Calculated properties

compound	symmetry	theory	remark	result
LaAuO2	R-3m	PBEsol	-	second-order elastic constant C33 207.5 GPa; second-order elastic constant C44 4.91 GPa; VRH Poisson's ratio 0.412
PbNa2GeTe2Se2	Fmm2	PBEsol	-	B0 25 GPa
AlCu2Mo	P4/mmm	HSE06	-	lowest zone-center optical phonon frequency (negative if imaginary) 156.0 1/cm
Ca8Zn3Ag	P422	PBEsol	without LO-TO splitting	highest Γ-point phonon frequency 177 1/cm